DFT results

Q: What does PBEsol give for ordered Cs0.5Rb0.5NaSe0.5S0.5 (Imm2, No. 44)?
A: The energy of mixing from CsRbNa2S2 and CsRbNa2Se2 in the P4mm structure is 3.788 meV/atom and the hole mass (harmonic mean over directions) is 1.137 m_e.

Q: What does BLYP give for ordered Cs0.5Rb0.5NaSe0.75S0.25 (I4mm, No. 107) (remark: doubtful: it includes the strain energy of another functional's geometry)?
A: The energy of mixing from CsRbNa2S2 and CsRbNa2Se2 in the P4mm structure is 2.673 meV/atom.